First-principles data

According to DFT (PBE), the (110) surface of tetragonal SnSiGe₂ (I4̄2d) (6.3 Å film, hydrogen-capped) has an ionization energy of 4.73 eV.
At the PBE+D3(BJ) level, the (110) surface of cubic CsO4Cl (F-43m) (5.7 Å film) (remark: doubtful: the cells may differ in a second way, such as a distortion that only some of them made, so their differences needn't come from the stated change) shows an electron affinity (EA) of 1.37 eV.
According to DFT (PBE), the (112̄0) surface of trigonal TiWN (P3m1) (6.0 Å film) has an average nearest-neighbor distance of 2.016 Å, a vertical distance between the film's topmost and bottommost nuclei of 4.406 Å and a separation of the closest pair of atoms of 1.981 Å.
At the revPBE level, the (112̄0) surface of trigonal MgCdSSe (P3m1) (8.3 Å film) (remark: doubtful: it includes the strain energy of another functional's geometry) shows a surface energy of 0.28 J/m^2.
At the PW91 level, trigonal Si₃Ge₂Sn (P3m1) shows an electronic density of states near the Fermi level (within about 0.4 eV) of 0.089 states/eV per atom.
According to PBE+D3(BJ), a sheet of monoclinic CuTe₂Cl (P2₁/c) (2 layers) has an average nearest-neighbor distance of 2.433 Å, a z_max − z_min of the atomic positions of 8.188 Å and a mean interlayer distance of 5.300 Å.
According to DFT (PBEsol), cubic Pt₃Cd (Pm3̄m) (remark: doubtful) has an average band velocity magnitude at EF of 3.976 10⁵ m/s.
At the DFT (PBE) level, ZrSi2-type HfGe₂ shows an electronic density of states near the Fermi level (within about 0.2 eV) of 0.263 states/eV per atom.
At the SevenNet-0 (machine-learned potential) level, tetragonal BaCr₂As₂ (I4/mmm) (remark: not the ground state) shows a cell volume per atom of 22.1 Å³ per atom.
According to DFT (PBE), neutral Zr on the Pb site (ZrPb) (site 2 of 2) in tetragonal Pb₂ZrTiO₆ (P4mm) (30-atom cell) has a theoretical maximum gap around the Fermi energy of 2.488 eV and a theoretical HOMO-LUMO energy gap ΔEHL of 0.000 eV.
According to DFT (PBEsol), tetragonal YNbO₄ (I4̄m2) has a lattice parameter a of 3.990 Å, a lattice constant c of 10.94 Å, a theoretical density of 4.687 g/cm^3, an average nearest-neighbor distance of 2.007 Å and an average distance from Nb to its 6 nearest neighbors of 1.995 Å. Experimentally, YNbO4 (β-fergusonite, C2/c) has a density of 5.57 g/cm³ (calculated from cell).
At the DFT (PBE) level, a neutral vacancy on the B sublattice (VB) (site 2 of 4) in orthorhombic WFe₂B₃ (Amm2) (36-atom cell) shows an electronic density of states near the Fermi level (within about 0.4 eV) of 0.616 states/eV per atom, an electron spin polarization in an energy window around EF of -26.01 %, a total spin moment per cell of 18.6 μ_B and a largest on-site spin moment of 1.676 μ_B.
At the r2SCAN meta-GGA level, the (112̄0) surface of rhombohedral Ga₃Al₂P₅ (R3m) (5.8 Å film) shows an electron affinity (EA) of 5.08 eV.
According to r2SCAN+D3(BJ)-ATM, cubic Mg₄Se₃S (Pm3̄m) has a cell volume per atom of 19.5 Å³ per atom.
At the DFT (PBE) level, neutral Ru on the Si site (RuSi) in orthorhombic Ru₂Si (Pnma) (24-atom cell) shows an electronic density of states near the Fermi level (within about 0.4 eV) of 0.737 states/eV per atom.
At the PBE+rVV10L level, the (001) surface of rock-salt ScSb (Fm-3m) (17.6 Å film) (remark: doubtful: it includes the strain energy of another functional's geometry) shows a surface energy of 0.71 J/m^2.
At the DFT (PBEsol) level, tetragonal Cs₂PbSnBr₆ (P4/mmm) shows a ΔEf of -1.39 eV atom⁻¹.
At the DFT (PBE) level, the (110) surface of rock-salt SrS (12.8 Å film) shows an ionization energy of 4.14 eV.
According to PW91, the (100) surface of D0a MoNi₃ (4.1 Å film) has an electronic density of states near the Fermi level (within about 0.2 eV) of 0.795 states/eV per atom.
At the revPBE level, a (10-10) film of TaN (about 7 Å thick, with Ru for the outermost Ta) shows an electronic density of states near the Fermi level (within about 0.2 eV) of 0.421 states/eV per atom.
According to DFT (PBEsol), neutral Ge on the Te site (GeTe) in monoclinic Ge₂STe (Pm) (32-atom cell) has a theoretical HOMO-LUMO energy gap ΔEHL of 0.000 eV.
At the MACE-MPA-0 (machine-learned potential) level, Na6O2BrI (P4/mmm) shows a cell volume per atom of 21.1 Å³ per atom.
According to MACE-MPA-0 (machine-learned potential), C substituting for N (site 1 of 2) in TaNbN (P31m) (1 in 9) has a ΔE_sub of 1.14 eV.
At the PBEsol+D3(BJ) level, Sn substituting for Sb (next to 1 Cd and 3 In) in SrInCdSb2 (P3m1) (16.7% Sn) shows an electronic density of states near the Fermi level (within about 0.4 eV) of 0.277 states/eV per atom.